α-zirconium nitride bromide | r²SCAN+rVV10 | effective mass of electrons: 0.53 mₑ
trigonal Cd2RbCs3H8 (space group No. 164) | r²SCAN | effective mass of electrons: 0.53 mₑ
monoclinic C6H14ClNO (space group No. 4) | r²SCAN+rVV10 | effective mass of electrons: 1.20 mₑ
monoclinic IrRhTa2Ge2 (space group No. 6) | r²SCAN | effective mass of electrons: 0.30 mₑ
triclinic MnTlLi2Cl8 (space group No. 2) | r²SCAN+U | effective mass of electrons: 1.50 mₑ
Rb4GaCl5 (space group I4) | r²SCAN+rVV10 | effective mass of electrons: 0.86 mₑ
orthorhombic Cs2Se2S (space group No. 36) | r²SCAN+rVV10 | effective mass of electrons: 0.60 mₑ
monoclinic V2OF7 (space group No. 8) | r²SCAN+U+rVV10 | effective mass of electrons: 10.00 mₑ
monoclinic Ba3Se2O6Br2 (space group No. 15) | r²SCAN | effective mass of electrons: 1.10 mₑ
tetragonal YGe2TaO8 (space group No. 119) | r²SCAN | effective mass of electrons: 2.20 mₑ
C13H14N4OS (space group P21) | r²SCAN+rVV10 | effective mass of electrons: 5.00 mₑ
orthorhombic TmO2H2Cl (space group No. 62) | r²SCAN+rVV10 | effective mass of electrons: 1.00 mₑ
cubic ErHO (space group No. 216) | r²SCAN | effective mass of electrons: 0.63 mₑ
Sr4WN4Cl2 (space group P21/m) | r²SCAN | effective mass of electrons: 0.56 mₑ
orthorhombic CaLiNaCl4 (space group No. 74) | r²SCAN+rVV10 | effective mass of electrons: 1.40 mₑ
monoclinic C8H20N6S2 (space group No. 9) | r²SCAN+rVV10 | effective mass of electrons: 4.20 mₑ